Computed values

With r²SCAN with HSE06 band edges, we obtain for the Cl_{O} defect in tetragonal Li₅TlO₄ in No. 137 (Wyckoff position 8g (0.25, 0.64, 0.02)) (remark: further charges may be stable) a number of unpaired spins in charge state +1 of 0.00 and a number of unpaired spins in charge state 0 of 1. Calculations on the hexagonal CaAuSb (0001) surface in No. 186 (terminated by a half layer of Ca, with Au beneath) with r²SCAN yield an electron work function of 1.65 eV.